Calculated properties

[r2SCAN meta-GGA] LaNi8P2 (space group C2/m, #12), (310) surface plane: DFT-r2SCAN H2O adsorption energy = -0.88 eV, DFT-r2SCAN NH3 adsorption energy = -0.95 eV, adsorption energy of H2O relative to that of NH3 at the r²SCAN level = 0.070 eV
[r2SCAN meta-GGA] Mg2Pt2Ru3IrO16 (space group Imm2, #44), (010) surface plane, slab: large: DFT-r2SCAN H2O adsorption energy = -1.47 eV, DFT-r2SCAN NH3 adsorption energy = -2.29 eV, adsorption energy of H2O relative to that of NH3 at the r²SCAN level = 0.82 eV